Within r2SCAN + T-matrix and Boltzmann transport, a Sb atom occupying a Zn lattice site (Sb_Zn) in ZnO (q = +2, S = 1/2, n_def = 1 × 10²⁰ cm⁻³, no scattering by free electrons or holes) (remark: this method missed its lab check on dopants that give free carriers; the defect's scattering is probably a little low; leaves out scattering by the defect's spin or reorientation) is found to have an average phonon-defect relaxation rate 1/τ at 1.5 THz, force-constant change only of 310 ns⁻¹, an average phonon-defect relaxation rate 1/τ at 2 THz, force-constant change only of 110 ns⁻¹, an average phonon-defect relaxation rate 1/τ at 3 THz, force-constant change only of 69 ns⁻¹ and an average phonon-defect relaxation rate 1/τ at 4 THz, force-constant change only of 59 ns⁻¹.

A Rh atom occupying a C lattice site (Rh_C) in 4H-SiC (4H phase, Rh displaced from the quasi-cubic C site on relaxation, -1 charge state, 1×10²⁰ defects per cm³, without phonon-electron scattering) was studied in HSE06 (partly with r2SCAN force constants) + T-matrix and Boltzmann transport (remark: the same calculation in r2SCAN missed its lab check on dopants that give free carriers; the defect's scattering is probably a little low; from a small supercell, whose images affect the defect strongly), where its average phonon-defect relaxation rate 1/τ at 2 THz, force-constant change only equals 0.19 ns⁻¹, its average phonon-defect relaxation rate 1/τ at 3 THz, force-constant change only equals 1.1 ns⁻¹, its average phonon-defect relaxation rate 1/τ at 4 THz, force-constant change only equals 4.1 ns⁻¹, its average phonon-defect relaxation rate 1/τ at 6 THz, force-constant change only equals 37 ns⁻¹, its average phonon-defect relaxation rate 1/τ at 8 THz, force-constant change only equals 140 ns⁻¹ and its average phonon-defect relaxation rate 1/τ at 12 THz, force-constant change only equals 110 ns⁻¹.